First-principles data

Crystal, Space group, System, Method, Remark, Result
beta-silicon nitride, -, "oxygen incorporated on the nitrogen sublattice next to a nitrogen vacancy defect, at N sites with 3 Si neighbors (average 1.73 Å) and 3 Si neighbors (average 1.74 Å), spin moment 0 μB in the 0 charge state and 1 μB in the -1 charge state, with the -1 charge state in a metastable structure", HISS, -, ΔQ (0/-1) 1.92 amu^½ Å; maximum atomic displacement between charge states 0 and -1 0.20 angstrom
ordered Hf₀.₅Zr₀.₅O₂, Pc, "lanthanum incorporated on the hafnium sublattice, total spin moment of 1 μB in the 0 charge state and 0 μB in the -1 charge state", HSE, the same atoms are lower as another defect, ΔQ (0/-1) 3.19 amu^½ Å; maximum atomic displacement between charge states 0 and -1 0.23 angstrom
diamond cubic Si, Fd-3m, "Bi on Si's site next to C on Si's site, net spin 1 μB at charge 0 and 0 μB at charge -1", HSE, -, ΔQ (0/-1) 1.34 amu^½ Å; maximum atomic displacement between charge states 0 and -1 0.24 angstrom
interstitial oxygen near the GeO₂/Ge(001) heterointerface, -, "d = 1.2 Å into Ge from interface 1, 2-fold Ge coordination for q = 0, 2-fold for q = -2", HSE, one site in one model; one charge is only metastable; the defect moves or rebonds away from this site; not converged with the cell's size; this method missed its lab check; includes rebonding, ΔQ (0/-2) 12.7 amu^½ Å
alpha-quartz silica, -, "silver incorporated on the silicon sublattice, net magnetization 1 μB (q = -2), 0 μB (q = -3), metastable geometry for q = -3", HSE, an unsure charge correction, ΔQ (-2/-3) 7.62 amu^½ Å; maximum atomic displacement between charge states -2 and -3 0.73 angstrom
tetragonal rutile tin dioxide, -, "sulfur incorporated on the oxygen sublattice, net magnetization 0 μB (q = +6), 1 μB (q = +5), metastable geometry for q = +5", DD-r2SCAN, it has rearranged away from the named sites; one charge is never the lowest (negative U); the same atoms are lower as another defect; an unsure charge correction, ΔQ (+6/+5) 6.13 amu^½ Å; maximum atomic displacement between charge states +6 and +5 0.63 angstrom
single O vacancy in the near-interface region of an amorphous SiO₂/(-201)-oriented β-Ga₂O₃ structure, -, "site in the amorphous SiO₂ film, 3.1 Å off interface 2, CN = 2 (Si)", HSE, one site in one model; a metastable level; not converged with the cell's size; this method missed its lab check; includes rebonding, ΔQ (+1/0) 17.2 amu^½ Å
α-aluminum oxide, R-3c, "gallium incorporated on the aluminum sublattice next to interstitial hydrogen, total spin moment of 0 μB in the -1 charge state and 1 μB in the -2 charge state", r²SCAN, -, ΔQ (-1/-2) 2.23 amu^½ Å; maximum atomic displacement between charge states -1 and -2 0.18 angstrom
hydrogen interstitial (H_i) in the vicinity of the monolayer WSe₂/a-HfO₂ interface, -, "depth of 5.3 Å in amorphous HfO₂ from interface 1, 1 O neighbor(s) in charge state +1, 3 Hf neighbor(s) in charge state -1", HSE06+D3(BJ), one site in one model; its depth differs with its charge; this method missed its lab check; includes rebonding, ΔQ (+1/-1) 14.3 amu^½ Å
rutile titanium dioxide, P4₂/mnm, "cobalt incorporated on the titanium sublattice, net magnetization 1 μB (q = 0), 2 μB (q = -1), metastable geometry for q = -1", HSE, the same atoms are lower as another defect; depends on the cell's size, ΔQ (0/-1) 3.57 amu^½ Å; maximum atomic displacement between charge states 0 and -1 0.18 angstrom
wurtzite GaN, P63mc, "Fe on Ga's site next to interstitial F, net spin 3 μB at charge +1 and 4 μB at charge 0, in a metastable form at charge +1", DD-r2SCAN, the same atoms are lower as another defect; the pair isn't bound at some charges, ΔQ (+1/0) 1.46 amu^½ Å; maximum atomic displacement between charge states +1 and 0 0.09 angstrom
wurtzite AlN, P63mc, "As on Al's site, net spin 1 μB at charge +1 and 0 μB at charge 0", DD-r2SCAN, one charge is never the lowest (negative U), ΔQ (+1/0) 4.40 amu^½ Å; maximum atomic displacement between charge states +1 and 0 0.84 angstrom
3C-silicon carbide, F-43m, "scandium incorporated on the silicon sublattice, total spin moment of 1 μB in the 0 charge state and 0 μB in the -1 charge state", DD-r2SCAN, -, ΔQ (0/-1) 1.20 amu^½ Å; maximum atomic displacement between charge states 0 and -1 0.16 angstrom
m-hafnia, -, "aluminum incorporated on the hafnium sublattice next to an oxygen vacancy defect, 3-fold Hf-coordinated O site, mean distance 2.08 Å, total magnetic moment 1 μB for q = +2 and 0 μB for q = +1, metastable configuration for q = +1", DD-r2SCAN, -, ΔQ (+2/+1) 5.19 amu^½ Å; maximum atomic displacement between charge states +2 and +1 0.51 angstrom
carbon, Fd-3m, "silver at a substitutional site, total spin moment of 3 μB in the 0 charge state and 2 μB in the -1 charge state", HISS, the spin is unsure, ΔQ (0/-1) 0.77 amu^½ Å; maximum atomic displacement between charge states 0 and -1 0.06 angstrom
near-interface In_Hf in an a-HfO₂/a-InGa₃Zn₂O₈ stack, -, "site in the amorphous HfO₂ film, 0.4 Å off interface 1, CN = 6 (O)", HSE, one site in one model; a metastable level; involves a charge at which the stack's own anions bond to each other; not converged with the cell's size; this method missed its lab check; includes rebonding, ΔQ (+1/0) 32.3 amu^½ Å
an As vacancy near the interface of pseudomorphic In0.5Al0.5As on In0.5Ga0.5As(001), -, "8.1 Å into the In0.5Al0.5As from interface 2, at a site bonded to 2 Al + 2 In", HSE, one site in one model; one charge is only metastable; this method missed its lab check; includes rebonding, ΔQ (+1/-1) 14.7 amu^½ Å
cubic indium(III) oxide, -, "manganese incorporated on the indium sublattice, 6-fold O-coordinated In site, mean distance 2.19 Å, total magnetic moment 3 μB for q = +1 and 4 μB for q = 0, metastable configuration for q = +1", HISS, -, ΔQ (+1/0) 2.66 amu^½ Å; maximum atomic displacement between charge states +1 and 0 0.32 angstrom
zinc telluride, -, "interstitial hydrogen, total spin moment of 0 μB in the +1 charge state and 1 μB in the 0 charge state", HISS, one charge is never the lowest (negative U), ΔQ (+1/0) 4.21 amu^½ Å; maximum atomic displacement between charge states +1 and 0 0.34 angstrom
a Si vacancy near the interface of HfO2/SiO2 on Si0.75Ge0.25(001) strained to Si, -, "1.6 Å into the Si0.75Ge0.25 from interface 4, the lower (001) face of Si0.75Ge0.25 against SiO2, at a site bonded to 4 Si", HSE, one site in one model; one charge is only metastable; the defect moves or rebonds away from this site; includes a wider rearrangement of the stack; not converged with the cell's size; this method missed its lab check; includes rebonding, ΔQ (+2/0) 13.9 amu^½ Å
InGaZnO4, P2/m, "Mg on Zn's site next to interstitial F, with its cations ordered, net spin 2 μB at charge +1 and 1 μB at charge 0, in a metastable form at charge 0", r²SCAN, the same atoms are lower as another defect; the spin is unsure; one charge would lose its carrier to a band, ΔQ (+1/0) 3.95 amu^½ Å; maximum atomic displacement between charge states +1 and 0 0.36 angstrom
monoclinic zirconium dioxide, -, "titanium incorporated on the zirconium sublattice, total spin moment of 1 μB in the -1 charge state and 2 μB in the -2 charge state", HISS, -, ΔQ (-1/-2) 1.38 amu^½ Å; maximum atomic displacement between charge states -1 and -2 0.12 angstrom
tetragonal STO, I4/mcm, "osmium incorporated on the titanium sublattice, total spin moment of 2 μB in the 0 charge state and 1 μB in the -1 charge state", DD-r2SCAN, depends on the cell's size; may include a distortion of the host itself, ΔQ (0/-1) 1.49 amu^½ Å; maximum atomic displacement between charge states 0 and -1 0.07 angstrom
β-Ga2O3, C2/m, "Mg on Ga's site next to a vacancy of Ga, on the Ga site with 4 O neighbours at a mean 1.84 Å and the Ga site with 4 O neighbours at a mean 1.84 Å, net spin 1 μB at charge +1 and 2 μB at charge 0, in a metastable form at charge 0", HISS, the same atoms are lower as another defect; one charge is never the lowest (negative U); the pair isn't bound at some charges, ΔQ (+1/0) 4.28 amu^½ Å; maximum atomic displacement between charge states +1 and 0 0.65 angstrom